r2SCAN gives Be8BCl3F16(013) surface (#44) a surface energy of 0.48 J/m². r2SCAN+U+rVV10 predicts that NaCuO2 (sodium cuprate(III)) (#12) has a formation energy of -1.11 eV per atom. r2SCAN+rVV10 gives KTa4Re2Sb4 (#123) a density of 10.29 g/cm³, an energy above competing phases of 261 meV/atom, a cohesive energy of 5.71 eV/atom and a states at Fermi level of 0.52 per eV per atom. r2SCAN gives Y2ScInN4 (#13) a net magnetic moment of 0.00 μB per atom.